DFT-r2SCAN predicts that the mullite-type Al5BO9 (110) surface (O (out of AlO2) termination above AlO (out of AlO2) and Al, from the bulk band edges) has an electron affinity (EA) of 2.74 eV. DFT-r2SCAN gives a random solid solution of GaP1−xNx (x = 0.033) (P6_3mc) an E_form of -0.50 eV/atom.